Relaxed structures from a DFT study of interstitial B at the coincidence interface of C54 TiSi2(001) with N-terminated wurtzite AlN(000-1)

They can include metastable forms and reference structures, such as a clean host or a free molecule. Learned potentials proposed many of the starting structures, and made any amorphous part.

A periodic cell (Al36BN36Si54Ti27), relaxed in r2SCAN with the first 30 atoms held:
154
Lattice="9.5153 0 0 4.7153 8.2648 0 1.3035 1.5472 25.1302" pbc="T T T"
N 5.257 5.02 20.749
N 11.582 5.033 20.733
N 3.676 2.253 20.753
N 8.428 5.037 20.828
N 9.986 7.765 20.846
N 6.824 7.767 20.883
N 6.841 2.275 20.965
N 10.032 2.282 20.958
N 13.161 7.754 20.977
Al 5.184 3.232 21.401
Al 11.701 3.245 21.384
Al 13.188 5.826 21.388
Al 6.824 5.908 21.403
Al 10.04 5.924 21.361
Al 8.422 8.72 21.412
Al 8.44 3.239 21.493
Al 11.546 8.679 21.51
Al 14.779 8.69 21.547
Si 3.765 4.089 23.588
Si 6.241 5.48 23.874
Si 10.752 5.456 23.879
Si 8.463 9.466 23.87
Ti 6.246 2.646 23.952
Ti 10.914 2.659 24.007
Si 8.569 3.918 23.984
Ti 8.534 6.824 24.014
Ti 13.298 6.858 23.999
Si 6.066 8.249 24.015
Si 11.073 8.272 23.987
Si 13.356 9.537 24.123
Ti 10.857 3.212 0.835
Si 1.41 0.482 0.944
Si 3.66 1.825 0.884
Ti 6.092 3.225 0.943
Si 3.749 4.612 0.932
Ti 8.44 7.346 0.933
Si 6.111 0.475 0.982
Si 8.464 1.824 0.995
Si 8.509 4.613 0.955
Si 6.03 5.963 0.978
Si 10.806 5.952 0.983
Ti 13.214 7.346 1.081
Si 3.782 0.507 3.057
Si 8.533 0.5 3.13
Si 1.321 1.849 3.058
Si 6.081 1.837 3.084
Ti 3.739 3.21 3.06
Ti 8.484 3.234 3.104
Si 6.142 4.616 3.097
Si 10.904 4.579 3.054
Si 3.697 5.923 3.123
Si 8.436 5.973 3.094
Ti 10.854 7.349 3.097
Ti 6.087 7.365 3.098
Ti 2.571 1.179 5.201
Ti 7.322 1.203 5.208
Si 4.978 2.589 5.196
Si 9.738 2.559 5.22
Si 2.519 3.896 5.196
Si 7.284 3.94 5.236
Ti 4.929 5.306 5.231
Ti 9.694 5.301 5.195
Si 7.335 6.709 5.229
Si 12.086 6.703 5.191
Si 4.891 8.061 5.232
Si 9.63 8.058 5.196
Ti 4.903 1.197 7.318
Si 2.652 2.604 7.335
Si 9.693 3.942 7.343
Ti 12.124 5.33 7.295
Si 4.986 6.73 7.339
Si 9.689 6.712 7.299
Si 12.057 8.067 7.286
Ti 9.735 1.173 7.393
Si 7.335 2.575 7.359
Si 4.893 3.879 7.368
Ti 7.306 5.332 7.394
Si 7.28 8.053 7.381
Si 6.153 0.593 9.293
Si 10.951 6.025 9.347
Ti 13.295 7.469 9.446
Si 8.431 1.857 9.472
Ti 10.92 3.201 9.461
Si 8.605 4.637 9.467
Ti 6.214 3.381 9.55
Si 3.861 4.727 9.569
Si 6.081 6.129 9.57
Ti 8.553 7.329 9.552
Si 6.167 8.66 9.607
Si 3.689 1.817 9.663
B 11.806 4.666 10.879
Ti 11.774 8.771 11.517
Si 9.691 0.912 11.64
Ti 8.391 3.195 11.607
Si 7.303 5.572 11.561
Ti 9.912 5.677 11.575
Si 5.494 2.563 11.748
Si 12.621 6.258 11.707
Si 9.091 8.663 11.68
Si 10.879 3.282 11.945
N 3.63 5.924 13.436
N 6.787 5.914 13.356
N 5.248 8.682 13.415
N 8.432 8.664 13.418
N 5.192 3.116 13.464
N 2.026 3.122 13.596
N 9.973 5.907 13.65
N 8.352 3.149 13.714
N 11.624 8.642 13.662
Al 5.221 4.983 13.939
Al 6.823 7.743 13.929
Al 3.629 2.209 14.046
Al 6.828 2.188 14.104
Al 9.915 2.217 14.138
Al 8.389 4.978 14.053
Al 11.557 5.003 14.082
Al 10.047 7.729 14.073
Al 13.19 7.756 14.074
N 3.651 2.229 15.935
N 5.235 4.99 15.866
N 6.809 7.754 15.863
N 6.806 2.232 16.001
N 9.993 2.213 16.007
N 8.377 5.005 15.971
N 11.598 4.99 15.969
N 13.194 7.743 15.964
N 9.98 7.764 15.974
Al 11.579 3.147 16.501
Al 5.243 3.159 16.488
Al 8.393 3.162 16.509
Al 3.669 5.919 16.492
Al 6.812 5.93 16.471
Al 9.974 5.923 16.466
Al 5.24 8.656 16.546
Al 8.388 8.655 16.491
Al 11.578 8.668 16.513
N 5.26 3.171 18.379
N 8.423 3.165 18.434
N 11.586 3.162 18.386
N 6.822 5.945 18.367
N 9.991 5.932 18.365
N 13.181 5.941 18.378
N 8.388 8.668 18.382
N 11.59 8.68 18.44
N 14.746 8.678 18.452
Al 3.669 2.246 18.896
Al 5.25 5.012 18.898
Al 8.414 5.017 18.923
Al 11.582 5.014 18.87
Al 9.987 7.758 18.938
Al 6.84 2.255 18.995
Al 10.016 2.257 19.005
Al 6.818 7.76 18.986
Al 13.166 7.755 19.019

A periodic cell (Al36BN36Si54Ti27), relaxed in r2SCAN with the first 30 atoms held:
154
Lattice="9.5153 0 0 4.7153 8.2648 0 1.3035 1.5472 25.1302" pbc="T T T"
N 5.257 5.02 20.749
N 11.582 5.033 20.733
N 3.676 2.253 20.753
N 8.428 5.037 20.828
N 9.986 7.765 20.846
N 6.824 7.767 20.883
N 6.841 2.275 20.965
N 10.032 2.282 20.958
N 13.161 7.754 20.977
Al 5.184 3.232 21.401
Al 11.701 3.245 21.384
Al 13.188 5.826 21.388
Al 6.824 5.908 21.403
Al 10.04 5.924 21.361
Al 8.422 8.72 21.412
Al 8.44 3.239 21.493
Al 11.546 8.679 21.51
Al 14.779 8.69 21.547
Si 3.765 4.089 23.588
Si 6.241 5.48 23.874
Si 10.752 5.456 23.879
Si 8.463 9.466 23.87
Ti 6.246 2.646 23.952
Ti 10.914 2.659 24.007
Si 8.569 3.918 23.984
Ti 8.534 6.824 24.014
Ti 13.298 6.858 23.999
Si 6.066 8.249 24.015
Si 11.073 8.272 23.987
Si 13.356 9.537 24.123
Ti 10.829 3.183 0.84
Si 3.632 1.792 0.886
Ti 6.064 3.191 0.947
Si 3.724 4.581 0.941
Ti 8.413 7.314 0.936
Si 6.088 0.443 0.994
Si 1.384 0.452 0.951
Si 8.434 1.788 0.999
Si 8.482 4.582 0.96
Si 6.002 5.931 0.979
Si 10.779 5.922 0.988
Ti 13.188 7.314 1.088
Si 3.724 0.469 3.066
Si 8.472 0.465 3.147
Si 1.26 1.812 3.062
Si 6.019 1.801 3.096
Ti 3.676 3.176 3.071
Ti 8.423 3.199 3.11
Si 10.844 4.546 3.069
Si 6.077 4.58 3.103
Si 3.631 5.885 3.135
Si 8.38 5.938 3.097
Ti 6.021 7.328 3.105
Ti 10.796 7.31 3.112
Ti 2.489 1.127 5.212
Ti 7.238 1.132 5.235
Si 4.889 2.547 5.215
Si 9.655 2.501 5.224
Si 2.441 3.848 5.214
Si 7.198 3.882 5.23
Ti 9.612 5.245 5.214
Ti 4.851 5.257 5.247
Si 7.251 6.647 5.233
Si 12.014 6.634 5.23
Si 9.547 7.994 5.197
Si 4.804 7.988 5.251
Ti 4.789 1.14 7.298
Si 9.58 6.643 7.331
Si 11.96 7.987 7.34
Ti 9.623 1.113 7.385
Si 2.522 2.542 7.363
Si 7.238 2.527 7.354
Si 4.78 3.844 7.38
Si 9.599 3.867 7.357
Ti 12.022 5.239 7.364
Ti 7.183 5.269 7.389
Si 4.844 6.661 7.413
Si 7.146 7.983 7.352
Si 6.064 0.63 9.298
Si 10.772 5.85 9.371
Si 8.339 1.806 9.467
Ti 6.12 3.314 9.532
Si 8.509 4.6 9.471
Ti 8.404 7.309 9.53
Si 3.533 1.805 9.56
Ti 10.716 3.096 9.556
Si 5.956 6.05 9.572
Ti 13.095 7.354 9.598
Si 6.046 8.584 9.563
Si 3.733 4.426 9.681
B 10.438 7.516 10.678
Ti 7.085 0.737 11.57
Si 9.659 0.86 11.554
Ti 8.424 3.184 11.598
Si 7.256 5.566 11.555
Ti 9.799 5.632 11.593
Si 9.05 8.789 11.634
Si 12.657 5.865 11.688
Si 5.493 2.669 11.796
Si 11.544 3.725 11.763
N 3.67 5.94 13.447
N 6.798 5.92 13.371
N 5.31 8.712 13.358
N 8.49 8.674 13.393
N 2.141 3.198 13.513
N 5.267 3.161 13.533
N 8.468 3.17 13.642
N 9.983 5.939 13.642
N 11.663 8.661 13.611
Al 6.864 7.757 13.902
Al 3.694 2.239 14.044
Al 10.051 2.255 14.041
Al 5.248 5.013 13.987
Al 8.408 5.002 14.05
Al 13.247 7.782 14.02
Al 6.907 2.223 14.085
Al 11.576 5.048 14.084
Al 10.078 7.754 14.07
N 6.848 7.77 15.843
N 3.691 2.242 15.93
N 10.058 2.239 15.94
N 5.263 5.012 15.895
N 13.23 7.767 15.927
N 6.869 2.252 15.977
N 8.406 5.013 15.959
N 11.622 5.015 15.968
N 10.019 7.787 15.964
Al 2.105 3.169 16.494
Al 5.289 3.171 16.48
Al 8.454 3.171 16.495
Al 3.694 5.947 16.49
Al 6.842 5.948 16.473
Al 10 5.941 16.463
Al 5.278 8.682 16.512
Al 8.419 8.671 16.486
Al 11.621 8.686 16.504
N 5.286 3.176 18.372
N 8.453 3.171 18.421
N 11.608 3.173 18.378
N 10.007 5.944 18.36
N 6.843 5.956 18.366
N 13.198 5.957 18.375
N 8.408 8.677 18.376
N 11.611 8.691 18.431
N 14.766 8.693 18.429
Al 3.69 2.254 18.895
Al 5.266 5.02 18.894
Al 8.432 5.024 18.924
Al 11.598 5.026 18.869
Al 10.005 7.768 18.938
Al 6.864 2.264 18.994
Al 10.039 2.264 19.006
Al 6.834 7.77 18.983
Al 13.186 7.768 19.018

A periodic cell (Al36N36Si54Ti27), relaxed in r2SCAN with the first 30 atoms held:
153
Lattice="9.5153 0 0 4.7153 8.2648 0 1.3035 1.5472 25.1302" pbc="T T T"
N 5.257 5.02 20.749
N 11.582 5.033 20.733
N 3.676 2.253 20.753
N 8.428 5.037 20.828
N 9.986 7.765 20.846
N 6.824 7.767 20.883
N 6.841 2.275 20.965
N 10.032 2.282 20.958
N 13.161 7.754 20.977
Al 5.184 3.232 21.401
Al 11.701 3.245 21.384
Al 13.188 5.826 21.388
Al 6.824 5.908 21.403
Al 10.04 5.924 21.361
Al 8.422 8.72 21.412
Al 8.44 3.239 21.493
Al 11.546 8.679 21.51
Al 14.779 8.69 21.547
Si 3.765 4.089 23.588
Si 6.241 5.48 23.874
Si 10.752 5.456 23.879
Si 8.463 9.466 23.87
Ti 6.246 2.646 23.952
Ti 10.914 2.659 24.007
Si 8.569 3.918 23.984
Ti 8.534 6.824 24.014
Ti 13.298 6.858 23.999
Si 6.066 8.249 24.015
Si 11.073 8.272 23.987
Si 13.356 9.537 24.123
Ti 10.834 3.183 0.842
Si 3.638 1.793 0.891
Ti 6.068 3.191 0.949
Si 3.727 4.581 0.943
Ti 8.418 7.315 0.939
Si 6.093 0.442 0.995
Si 1.389 0.452 0.953
Si 8.438 1.788 1
Si 8.486 4.582 0.961
Si 6.006 5.931 0.982
Si 10.783 5.922 0.991
Ti 13.192 7.312 1.089
Si 3.738 0.468 3.074
Si 8.487 0.462 3.146
Si 1.277 1.81 3.068
Si 6.032 1.799 3.099
Ti 3.693 3.174 3.078
Ti 8.438 3.197 3.111
Si 10.862 4.542 3.071
Si 6.093 4.578 3.107
Si 3.646 5.885 3.139
Si 8.393 5.938 3.099
Ti 6.039 7.327 3.108
Ti 10.809 7.31 3.118
Ti 2.505 1.126 5.223
Ti 7.259 1.134 5.23
Si 4.914 2.537 5.229
Si 9.671 2.5 5.229
Si 2.456 3.837 5.223
Si 7.218 3.872 5.239
Ti 9.626 5.24 5.209
Si 7.27 6.65 5.237
Si 12.026 6.633 5.235
Si 9.568 8 5.216
Ti 4.87 5.247 5.251
Si 4.823 7.99 5.251
Ti 4.823 1.135 7.349
Si 9.612 6.636 7.323
Si 11.985 7.999 7.334
Ti 9.648 1.109 7.39
Si 2.555 2.541 7.387
Si 7.253 2.504 7.368
Si 4.806 3.826 7.39
Si 9.625 3.87 7.361
Ti 12.056 5.231 7.363
Ti 7.226 5.269 7.389
Si 4.88 6.653 7.393
Si 7.19 7.993 7.38
Si 10.821 5.898 9.344
Si 10.768 8.742 9.336
Si 8.335 1.767 9.471
Ti 6.147 3.328 9.538
Si 8.537 4.612 9.471
Ti 8.424 7.299 9.543
Ti 10.72 3.069 9.553
Si 6.022 6.057 9.56
Ti 13.162 7.344 9.555
Si 6.055 8.593 9.569
Si 3.592 1.815 9.68
Si 3.756 4.529 9.732
Ti 11.757 8.836 11.543
Si 9.607 0.827 11.566
Ti 8.421 3.18 11.57
Si 7.285 5.558 11.559
Ti 9.841 5.821 11.553
Si 12.549 5.95 11.692
Si 9.077 8.702 11.678
Si 5.527 2.599 11.781
Si 11.404 3.762 11.776
N 3.65 5.939 13.439
N 6.793 5.925 13.354
N 5.286 8.712 13.362
N 8.442 8.709 13.426
N 5.251 3.147 13.489
N 2.113 3.223 13.496
N 8.454 3.174 13.626
N 11.651 8.653 13.643
N 9.965 5.966 13.664
Al 6.844 7.765 13.908
Al 3.666 2.258 14.038
Al 10.031 2.259 14.039
Al 5.234 5.01 13.954
Al 8.409 5.007 14.036
Al 13.229 7.776 14.034
Al 6.906 2.213 14.074
Al 11.554 5.072 14.091
Al 10.052 7.777 14.076
N 6.831 7.771 15.848
N 10.046 2.244 15.937
N 3.675 2.259 15.926
N 5.252 5.012 15.874
N 13.221 7.767 15.938
N 6.856 2.259 15.97
N 8.394 5.016 15.954
N 11.609 5.022 15.973
N 10.001 7.799 15.976
Al 2.092 3.177 16.496
Al 5.278 3.177 16.474
Al 8.44 3.178 16.491
Al 3.687 5.946 16.487
Al 6.83 5.947 16.465
Al 9.985 5.951 16.458
Al 5.266 8.686 16.515
Al 8.403 8.682 16.481
Al 11.608 8.691 16.498
N 5.279 3.179 18.37
N 8.446 3.174 18.42
N 11.6 3.176 18.38
N 9.999 5.947 18.36
N 6.835 5.957 18.363
N 13.193 5.957 18.375
N 8.398 8.683 18.376
N 11.605 8.694 18.43
N 14.759 8.697 18.432
Al 3.683 2.258 18.893
Al 5.261 5.022 18.893
Al 8.425 5.027 18.92
Al 11.591 5.029 18.866
Al 9.998 7.772 18.932
Al 6.858 2.266 18.99
Al 10.032 2.267 19.005
Al 6.828 7.772 18.979
Al 13.18 7.769 19.013

A slab (Al36BN36Si54Ti27, net moment 3.1 μB), relaxed in r2SCAN with the first 30 atoms held:
154
Lattice="9.5153 0 0 4.7153 8.2648 0 0 0 36.82" pbc="T T F"
N 11.582 5.033 13.535
N 3.676 2.253 13.556
N 5.257 5.02 13.551
N 8.428 5.037 13.63
N 9.986 7.765 13.648
N 6.824 7.767 13.685
N 6.841 2.275 13.767
N 10.032 2.282 13.76
N 13.161 7.754 13.779
Al 3.707 0.455 14.214
Al 2.186 3.245 14.186
Al 5.184 3.232 14.203
Al 3.673 5.826 14.19
Al 6.824 5.908 14.205
Al 10.04 5.924 14.163
Al 0.548 0.425 14.349
Al 6.831 0.414 14.312
Al 8.44 3.239 14.296
Si 3.765 4.089 16.39
Si 3.748 1.201 16.672
Si 6.241 5.48 16.676
Si 10.752 5.456 16.682
Si 6.358 0.007 16.789
Ti 6.246 2.646 16.754
Ti 10.914 2.659 16.809
Si 8.569 3.918 16.786
Ti 8.534 6.824 16.816
Ti 13.298 6.858 16.801
Si 6.066 8.249 16.817
Si 8.641 1.272 16.925
B 8.398 1.373 6.086
N 9.672 0.643 6.312
N 7.079 0.615 6.373
N 8.387 2.9 6.372
N 3.715 0.448 6.494
N 6.837 5.917 6.497
N 10.015 5.94 6.514
N 2.1 3.206 6.573
N 5.197 3.229 6.611
N 3.655 5.931 6.572
Al 8.366 4.944 6.78
Al 6.905 7.731 6.783
Al 10.034 7.87 6.78
Al 3.613 2.249 6.858
Al 11.659 4.988 6.89
Al 5.235 5.091 6.858
Al 6.724 2.339 7.038
Al 10.123 2.34 6.971
Al 13.155 7.657 6.97
N 8.454 4.967 8.743
N 6.773 7.805 8.739
N 10.056 7.777 8.743
N 3.701 2.273 8.858
N 6.84 2.271 8.905
N 10.01 2.254 8.873
N 5.255 4.997 8.859
N 11.575 5.034 8.867
N 13.17 7.797 8.872
Al 3.695 0.419 9.181
Al 6.847 5.944 9.177
Al 2.094 3.188 9.256
Al 3.664 5.943 9.256
Al 10.004 5.945 9.273
Al 0.516 0.434 9.352
Al 6.88 0.428 9.361
Al 5.251 3.193 9.353
Al 8.447 3.173 9.357
N 3.695 0.405 11.169
N 2.085 3.177 11.213
N 3.672 5.959 11.212
N 6.86 5.954 11.164
N 9.988 5.957 11.195
N 0.523 0.431 11.294
N 6.872 0.433 11.297
N 5.279 3.178 11.259
N 8.439 3.183 11.29
Al 3.675 2.246 11.648
Al 5.268 5.036 11.645
Al 11.593 5.027 11.622
Al 8.42 5.04 11.704
Al 6.841 7.766 11.726
Al 9.98 7.774 11.716
Al 6.847 2.272 11.775
Al 10.043 2.271 11.766
Al 13.176 7.76 11.775
Si 4.942 3.349 18.821
Ti 12.135 4.735 18.781
Ti 5.009 0.601 18.871
Si 2.698 1.999 18.873
Si 7.398 1.991 18.928
Si 9.738 3.335 18.929
Ti 7.375 4.736 18.892
Si 5.035 6.124 18.876
Si 9.793 6.128 18.887
Si 7.312 7.478 18.908
Si 12.084 7.475 18.92
Ti 9.78 0.596 19.029
Ti 2.628 0.613 21.031
Si 5.05 2.014 21.002
Si 2.586 3.357 20.991
Ti 5.007 4.719 21.023
Ti 9.748 4.747 21.039
Si 7.402 6.13 21.042
Si 12.174 6.093 21.004
Si 9.711 7.482 21.018
Ti 7.408 0.592 21.055
Si 9.79 2.019 21.087
Si 7.346 3.343 21.054
Si 4.955 7.435 21.084
Ti 3.825 2.682 23.134
Si 10.986 4.041 23.146
Ti 10.941 6.791 23.133
Si 8.576 8.181 23.129
Si 1.42 1.28 23.177
Si 6.165 1.29 23.153
Ti 8.566 2.678 23.199
Si 6.231 4.088 23.203
Si 3.778 5.411 23.159
Si 8.524 5.407 23.168
Ti 6.185 6.793 23.19
Si 13.348 8.192 23.186
Si 3.816 1.252 25.218
Si 10.937 5.385 25.248
Si 10.976 8.182 25.234
Si 8.564 1.277 25.332
Ti 6.191 2.662 25.326
Ti 10.964 2.672 25.325
Si 3.873 4.087 25.291
Si 8.546 4.097 25.346
Ti 8.549 6.812 25.286
Ti 13.338 6.798 25.324
Si 6.192 8.205 25.313
Si 6.136 5.412 25.403
Ti 5.031 0.593 27.34
Si 9.819 6.103 27.344
Si 2.809 1.892 27.384
Ti 12.12 4.652 27.446
Si 12.121 7.418 27.419
Ti 9.838 0.697 27.479
Si 7.379 1.941 27.474
Si 4.973 3.426 27.494
Si 9.676 3.393 27.456
Si 7.296 7.535 27.457
Ti 7.404 4.754 27.65
Si 4.929 6.195 27.647
Si 1.623 2.655 29.24
Si 8.576 6.847 29.351
Ti 6.533 0.243 29.481
Si 6.249 2.96 29.475
Ti 10.171 4.921 29.537
Ti 8.694 2.343 29.634
Si 12.443 6.124 29.565
Si 13.764 8.013 29.717
Si 7.708 4.697 30.326

A slab (Al36BN36Si54Ti27, net moment 5.4 μB), relaxed in r2SCAN with the first 30 atoms held:
154
Lattice="9.5153 0 0 4.7153 8.2648 0 0 0 36.82" pbc="T T F"
N 11.582 5.033 13.535
N 3.676 2.253 13.556
N 5.257 5.02 13.551
N 8.428 5.037 13.63
N 9.986 7.765 13.648
N 6.824 7.767 13.685
N 6.841 2.275 13.767
N 10.032 2.282 13.76
N 13.161 7.754 13.779
Al 3.707 0.455 14.214
Al 2.186 3.245 14.186
Al 5.184 3.232 14.203
Al 3.673 5.826 14.19
Al 6.824 5.908 14.205
Al 10.04 5.924 14.163
Al 0.548 0.425 14.349
Al 6.831 0.414 14.312
Al 8.44 3.239 14.296
Si 3.765 4.089 16.39
Si 3.748 1.201 16.672
Si 6.241 5.48 16.676
Si 10.752 5.456 16.682
Si 6.358 0.007 16.789
Ti 6.246 2.646 16.754
Ti 10.914 2.659 16.809
Si 8.569 3.918 16.786
Ti 8.534 6.824 16.816
Ti 13.298 6.858 16.801
Si 6.066 8.249 16.817
Si 8.641 1.272 16.925
N 3.696 0.433 6.529
N 8.441 3.187 6.5
N 3.669 5.942 6.546
N 0.526 0.437 6.556
N 6.869 0.432 6.555
N 2.096 3.186 6.564
N 5.265 3.187 6.576
N 6.841 5.942 6.559
N 10.014 5.939 6.577
Al 3.642 2.225 6.865
Al 6.913 2.297 6.88
Al 10.008 2.322 6.859
Al 8.396 4.972 6.864
Al 11.655 5.005 6.869
Al 5.233 5.07 6.871
Al 13.173 7.72 6.882
Al 6.878 7.774 6.862
Al 9.947 7.809 6.881
N 6.842 2.248 8.828
N 10.021 2.239 8.833
N 3.698 2.281 8.841
N 5.267 4.997 8.842
N 8.436 5.028 8.835
N 11.573 5.025 8.845
N 6.791 7.783 8.83
N 10.029 7.77 8.83
N 13.168 7.815 8.829
Al 3.69 0.428 9.231
Al 3.666 5.951 9.218
Al 0.517 0.438 9.348
Al 6.874 0.435 9.345
Al 2.085 3.178 9.251
Al 5.275 3.177 9.316
Al 8.442 3.177 9.264
Al 6.841 5.947 9.272
Al 10.006 5.944 9.311
N 3.693 0.416 11.196
N 2.082 3.177 11.205
N 5.286 3.175 11.234
N 3.671 5.964 11.188
N 6.847 5.952 11.212
N 10.001 5.953 11.223
N 0.515 0.435 11.294
N 6.877 0.437 11.289
N 8.438 3.177 11.253
Al 11.599 5.026 11.628
Al 3.679 2.255 11.653
Al 5.259 5.029 11.65
Al 8.423 5.027 11.694
Al 6.833 7.773 11.733
Al 9.986 7.777 11.714
Al 6.856 2.273 11.765
Al 10.032 2.275 11.756
Al 13.173 7.762 11.775
Si 4.942 3.349 18.821
Ti 12.136 4.737 18.782
Ti 5.01 0.603 18.872
Si 2.699 2.002 18.875
Si 7.4 1.995 18.929
Si 9.738 3.338 18.93
Ti 7.376 4.739 18.891
Si 5.036 6.127 18.875
Si 9.794 6.131 18.888
Si 7.312 7.483 18.91
Si 12.086 7.479 18.92
Ti 9.781 0.601 19.028
Ti 2.629 0.618 21.038
Si 5.053 2.019 21.001
Si 2.58 3.362 20.993
Ti 5.006 4.723 21.02
Ti 9.748 4.752 21.039
Si 7.406 6.132 21.041
Si 12.171 6.1 21.005
Si 9.71 7.485 21.022
Ti 7.409 0.595 21.055
Si 9.789 2.023 21.088
Si 7.348 3.345 21.053
Si 4.956 7.436 21.08
Ti 3.819 2.683 23.131
Si 3.773 5.413 23.15
Ti 10.938 6.801 23.145
Si 8.582 8.196 23.137
Si 1.42 1.29 23.185
Si 6.168 1.29 23.153
Ti 8.571 2.683 23.202
Si 6.223 4.082 23.193
Si 10.983 4.068 23.154
Si 8.521 5.409 23.168
Ti 6.19 6.799 23.186
Si 13.351 8.19 23.181
Si 3.839 1.281 25.245
Si 8.583 1.274 25.322
Ti 6.208 2.661 25.316
Ti 10.964 2.697 25.315
Si 3.868 4.078 25.263
Si 10.889 5.412 25.276
Ti 8.523 6.827 25.277
Ti 13.329 6.781 25.32
Si 6.162 8.198 25.298
Si 10.964 8.202 25.259
Si 8.536 4.098 25.352
Si 6.153 5.425 25.397
Ti 5.065 0.673 27.416
Si 2.82 2.015 27.406
Si 4.956 3.401 27.442
Ti 12.098 4.67 27.427
Si 9.679 6.186 27.371
Si 12.085 7.413 27.379
Si 7.404 7.813 27.361
Ti 9.831 0.663 27.499
Si 7.466 1.912 27.45
Si 9.677 3.413 27.466
Si 4.877 5.929 27.554
Ti 7.335 4.711 27.654
B 6.126 7.047 28.742
Si 1.653 2.783 29.291
Si 6.241 2.757 29.414
Ti 7.019 0.292 29.498
Ti 10.012 5.054 29.52
Si 12.431 6.135 29.481
Si 7.946 6.59 29.582
Ti 8.778 2.337 29.658
Si 4.641 7.889 29.87
Si 7.625 4.437 30.455

A slab (Al36BN36Si54Ti27, net moment 5.9 μB), relaxed in r2SCAN with the first 30 atoms held:
154
Lattice="9.5153 0 0 4.7153 8.2648 0 0 0 36.82" pbc="T T F"
N 11.582 5.033 13.535
N 3.676 2.253 13.556
N 5.257 5.02 13.551
N 8.428 5.037 13.63
N 9.986 7.765 13.648
N 6.824 7.767 13.685
N 6.841 2.275 13.767
N 10.032 2.282 13.76
N 13.161 7.754 13.779
Al 3.707 0.455 14.214
Al 2.186 3.245 14.186
Al 5.184 3.232 14.203
Al 3.673 5.826 14.19
Al 6.824 5.908 14.205
Al 10.04 5.924 14.163
Al 0.548 0.425 14.349
Al 6.831 0.414 14.312
Al 8.44 3.239 14.296
Si 3.765 4.089 16.39
Si 3.748 1.201 16.672
Si 6.241 5.48 16.676
Si 10.752 5.456 16.682
Si 6.358 0.007 16.789
Ti 6.246 2.646 16.754
Ti 10.914 2.659 16.809
Si 8.569 3.918 16.786
Ti 8.534 6.824 16.816
Ti 13.298 6.858 16.801
Si 6.066 8.249 16.817
Si 8.641 1.272 16.925
N 3.696 0.432 6.529
N 8.441 3.187 6.5
N 3.668 5.942 6.546
N 0.526 0.436 6.556
N 6.869 0.432 6.555
N 2.096 3.186 6.564
N 5.265 3.187 6.576
N 6.841 5.941 6.559
N 10.013 5.938 6.577
Al 3.643 2.224 6.866
Al 6.913 2.297 6.88
Al 10.007 2.321 6.859
Al 8.395 4.971 6.863
Al 11.655 5.005 6.869
Al 5.234 5.071 6.87
Al 13.173 7.72 6.882
Al 6.878 7.773 6.862
Al 9.947 7.809 6.881
N 6.841 2.248 8.828
N 10.021 2.239 8.833
N 3.697 2.281 8.841
N 5.267 4.997 8.842
N 8.436 5.028 8.835
N 11.573 5.024 8.845
N 6.79 7.783 8.83
N 10.028 7.77 8.83
N 13.168 7.815 8.829
Al 3.69 0.428 9.231
Al 3.665 5.951 9.218
Al 0.517 0.438 9.349
Al 6.874 0.435 9.344
Al 2.084 3.178 9.253
Al 5.274 3.177 9.317
Al 8.442 3.177 9.264
Al 6.841 5.947 9.27
Al 10.006 5.944 9.311
N 3.693 0.417 11.195
N 2.082 3.177 11.205
N 5.285 3.175 11.235
N 3.671 5.963 11.188
N 6.847 5.952 11.211
N 10.001 5.952 11.223
N 0.515 0.435 11.294
N 6.877 0.436 11.289
N 8.438 3.177 11.252
Al 11.599 5.026 11.629
Al 3.679 2.254 11.653
Al 5.259 5.029 11.65
Al 8.423 5.027 11.694
Al 6.833 7.773 11.733
Al 9.986 7.777 11.714
Al 6.856 2.273 11.764
Al 10.032 2.275 11.756
Al 13.174 7.762 11.775
Si 4.942 3.349 18.822
Ti 12.135 4.736 18.78
Ti 5.007 0.601 18.869
Si 2.698 2.001 18.872
Si 7.398 1.99 18.929
Si 9.737 3.336 18.93
Ti 7.374 4.735 18.891
Si 5.036 6.125 18.878
Si 9.791 6.126 18.887
Si 7.31 7.478 18.908
Si 12.085 7.476 18.921
Ti 9.78 0.596 19.03
Ti 2.628 0.613 21.028
Si 5.055 2.013 21
Si 2.585 3.357 20.986
Ti 5.004 4.721 21.024
Ti 9.748 4.749 21.041
Si 7.401 6.131 21.04
Si 12.172 6.092 21.009
Si 9.712 7.484 21.015
Ti 7.411 0.589 21.059
Si 9.789 2.021 21.087
Si 7.35 3.343 21.052
Si 4.95 7.435 21.091
Ti 3.826 2.69 23.126
Si 10.986 4.035 23.144
Ti 10.94 6.792 23.134
Si 8.575 8.181 23.126
Si 1.42 1.273 23.174
Si 6.163 1.277 23.152
Ti 8.564 2.674 23.206
Si 6.232 4.083 23.179
Si 3.773 5.418 23.176
Si 8.524 5.409 23.169
Ti 6.181 6.788 23.195
Si 13.346 8.193 23.209
Si 3.802 1.258 25.196
Si 10.958 5.36 25.24
Si 10.997 8.191 25.239
Ti 6.179 2.678 25.29
Ti 10.939 2.658 25.307
Si 3.888 4.062 25.296
Si 8.545 4.109 25.342
Ti 8.555 6.817 25.284
Si 6.179 8.222 25.298
Si 8.521 1.288 25.382
Si 6.128 5.401 25.383
Ti 13.319 6.808 25.376
Ti 5.009 0.516 27.32
Si 9.861 6.071 27.297
Si 2.729 1.828 27.376
Si 9.664 3.406 27.447
Ti 9.825 0.712 27.505
Si 7.28 2.062 27.484
Si 4.852 3.085 27.47
Ti 2.661 4.625 27.453
Si 5.123 6.353 27.529
Si 7.318 7.579 27.453
Ti 7.39 4.805 27.647
Si 12.083 7.34 27.677
B 4.891 4.709 28.691
Si 1.54 2.59 29.253
Si 8.691 6.933 29.341
Ti 6.314 0.797 29.5
Ti 10.335 4.952 29.495
Ti 8.558 2.523 29.625
Si 6.178 3.548 29.736
Si 3.375 5.731 29.716
Si 13.386 8.074 29.658
Si 7.979 4.938 30.446
